Computed values

TiZn in P4/mmm, Hf substituting for Ti, 1 in 16
functional: GGA-PBEsol
DOS near EF (about ±0.4 eV): 0.991 states/eV per atom

ScZrFeSi2 in C2/m
functional: HSE
DOS near EF (about ±0.4 eV): 0.426 states/eV per atom

Y2Pd2Ga3 in C2/m
functional: HSE
DOS near EF (about ±0.4 eV): 0.449 states/eV per atom

Zr8C4O3 in C2/m, neutral Va_{C} defect (site 1 of 3), 30-atom cell
functional: GGA-PBEsol
DOS near EF (about ±0.4 eV): 0.449 states/eV per atom

Sc3CoGa3Ge2 in P31m, Cu_{Ge} defect, 1 in 6
functional: DFT-LDA
DOS near EF (about ±0.4 eV): 0.366 states/eV per atom

Ba3SrRu2O9 in P-3m1
functional: r²SCAN
remark: doubtful: the run may have ended in a false, metastable or unconverged electronic or spin state
DOS near EF (about ±0.4 eV): 0.594 states/eV per atom
largest on-site spin moment: 0.000 μB

Ag2CuSnSe4 in I-42m, neutral Ag_{Sn} defect, 32-atom cell
functional: r2SCAN+SOC
DOS near EF (about ±0.4 eV): 0.564 states/eV per atom

NbMo3S4Se4 in Pmm2, Br_{S} defect (next to 3 Mo), 1 in 16
functional: r2SCAN+D3(BJ)
DOS near EF (about ±0.4 eV): 0.258 states/eV per atom

V4PS8 in F-43m, neutral vanadium-on-S antisite defect (4-fold site), 26-atom cell
functional: GGA-PBEsol
DOS near EF (about ±0.4 eV): 0.622 states/eV per atom
spin polarisation near the Fermi level: -0.67 %
total spin moment per cell: 1.57 μB
largest on-site spin moment: 0.317 μB

Hf2RhAl3 in R-3m, neutral Al_{Rh} defect, 24-atom cell
functional: DFT-LDA
DOS near EF (about ±0.4 eV): 0.746 states/eV per atom

MnHgSe2 in P63/mmc, neutral Se vacancy, 32-atom cell
functional: GGA-PBEsol
DOS near EF (about ±0.4 eV): 0.502 states/eV per atom
spin polarisation near the Fermi level: -27.38 %
total spin moment per cell: 22.53 μB
largest on-site spin moment: 2.965 μB

Ti3AgAl4 in P2/m
functional: GGA-PBEsol
DOS near EF (about ±0.4 eV): 0.729 states/eV per atom

Mg2Mo3O8 in P6_3mc
functional: vdW-DF2
remark: doubtful: a label or description may not fit the structure that was computed
DOS near EF (about ±0.4 eV): 0.069 states/eV per atom

LaZrTe3 in C2/m, neutral Te vacancy (3-fold site), 30-atom cell
functional: DFT-LDA
DOS near EF (about ±0.4 eV): 0.628 states/eV per atom

WV3Se8 in Cm
functional: rev-vdW-DF2
DOS near EF (about ±0.4 eV): 0.545 states/eV per atom
spin polarisation near the Fermi level: -0.53 %
largest on-site spin moment: 0.770 μB

La4GePTe2 in P2/m
functional: r2SCAN+SOC
DOS near EF (about ±0.4 eV): 0.324 states/eV per atom